Simulation summary

- wurtzite aluminum nitride, Ti_Al–Zn_Al pair, charge -1, spin 1/2, about Cs symmetry, nucleus: Al with 4 N at 1.86 to 1.89 Å, 3.01 Å from the atom with the most spin, mean of 2 alike: HSE06 (remark: the isotropic part lacks core polarization) isotropic hyperfine parameter a for ²⁷Al 13.8 MHz, ²⁷Al dipolar hyperfine coupling b (A_∥ = a_iso + 2b) 0.75 MHz
- alpha-aluminum oxide (R-3c, no. 167), Taᵢ center, charge +2, spin 1/2, about Ci symmetry, nucleus: Al with 6 O at 1.80 to 2.01 Å, 2.9 Å from the atom with the most spin, mean of 2 alike: PBEsol on HSE06 geometries (remark: this charge is never the stable one; the isotropic part lacks core polarization) isotropic hyperfine parameter a for ²⁷Al 13.5 MHz, ²⁷Al dipolar hyperfine coupling b (A_∥ = a_iso + 2b) 0.65 MHz